Calculated properties

We ran r2SCAN ΔSCF on r2SCAN+rVV10 geometries on a C atom (in C8H23N4Ta; bonded to 3 H and N; one of 7 alike) of the adsorbed product of the step O-Ta(NMe2)4* + H → O-Ta(NMe2)3(NMeCH2)* + H2 (earlier: Ta(NMe2)5 binds at O-H and loses NMe2 as HNMe2) on low-cristobalite SiO2 (101) facet terminated by single silanols at 4.9/nm² (surface coverage 0.61 nm⁻²) (remark: its lab check passed, but had no case like this; the product may have lower forms) and found that its binding energy Eb of the carbon 1s level with respect to the vacuum level of the surface without adsorbates (calibrated to one measured line) is 290.97 eV.
We ran HSE06 on a Ga atom (bonded to 3 N at 1.92 to 2.01 Å and 1 O at 2.06 Å; 1.6 Å from the defect's centre; 0.7 Å into the Al0.25Ga0.75N from the interface at the metal face (0001) of Al0.25Ga0.75N) at a Ga dangling bond (backed by three N) with added F (charge 0; at the interface at the metal face (0001) of Al0.25Ga0.75N) in a stack of SiO2/Al0.25Ga0.75N stack with interfaces on the polar Al0.25Ga0.75N faces (remark: one small model of the interface; the passivant doesn't stay bonded at the defect; the defect has rebonded away from its first site) and found that its ground-state IAO charge of Ga is 0.99 e.